Simulation summary

RaLiBr₃ (Pm3̄m, cubic); r²SCAN+rVV10; ρ 5.63 g/cc; formation energy ΔEcp relative to the most competing phases 38 meV atom⁻¹; crystal binding energy relative to isolated atoms 3.71 eV per atom
Li2RuZn (Pmmm); DFT-r2SCAN; ρ 5.58 g/cc; crystal binding energy relative to isolated atoms 2.73 eV per atom; density of states at the Fermi energy 0.374 per eV per atom
GaHgAsS (R3m, rhombohedral); DFT-r2SCAN; ρ 6.49 g/cc; formation energy ΔEcp relative to the most competing phases 32 meV atom⁻¹; crystal binding energy relative to isolated atoms 2.66 eV per atom
K2TcH9 (P-62m); DFT-r2SCAN; ρ 2.13 g/cc; formation energy ΔEcp relative to the most competing phases -69 meV atom⁻¹; crystal binding energy relative to isolated atoms 2.70 eV per atom
MgF₆ (I4/mmm, tetragonal); DFT-r2SCAN; ρ 2.27 g/cc; formation energy ΔEcp relative to the most competing phases 200 meV atom⁻¹; crystal binding energy relative to isolated atoms 2.47 eV per atom
ZnCuTiLi (F4̄3m, cubic); DFT-r2SCAN; ρ 5.55 g/cc; formation energy ΔEcp relative to the most competing phases 129 meV atom⁻¹; crystal binding energy relative to isolated atoms 2.95 eV per atom; density of states at the Fermi energy 0.45 per eV per atom
MgPdCd (P4/nmm); DFT-PBEsol; ρ 7.09 g/cc; density of states at the Fermi energy 0.43 per eV per atom
NaHgAs (P63/mmc); r²SCAN+rVV10; ρ 6.85 g/cc; formation energy ΔEcp relative to the most competing phases 23 meV atom⁻¹; crystal binding energy relative to isolated atoms 1.96 eV per atom; density of states at the Fermi energy 0.04 per eV per atom
Pa2Ir3Al9 (Cmcm); DFT-PBEsol; ρ 9.20 g/cc; density of states at the Fermi energy 0.89 per eV per atom
Pd₃Mg₂LiSb₃ (Imm2, orthorhombic); DFT-r2SCAN; ρ 6.70 g/cc; formation energy ΔEcp relative to the most competing phases 14 meV atom⁻¹; crystal binding energy relative to isolated atoms 3.41 eV per atom; density of states at the Fermi energy 0.41 per eV per atom
TiO₅Se (Pnma, orthorhombic); r²SCAN+rVV10; ρ 3.82 g/cc; formation energy ΔEcp relative to the most competing phases 43 meV atom⁻¹; crystal binding energy relative to isolated atoms 4.89 eV per atom
tetragonal SiS₂; r²SCAN+D4; ρ 2.34 g/cc; formation energy ΔEcp relative to the most competing phases 8 meV atom⁻¹; vs lab value: SiS2 (orthorhombic, Ibam): density = 2.02 g/cm³